At the r2SCAN level, Zn substituting for Cu at the (211) twin boundary in θ-CuAl2 (most stable site, one solute atom per 0.74 nm²) shows a closest Zn-Cu separation at the solute atom of 2.37 angstrom, a closest Zn-Al separation at the solute atom of 2.60 angstrom, a QTAIM charge of the Zn solute of -0.76 e and a Voronoi volume of the Zn solute of 13.3 Å3.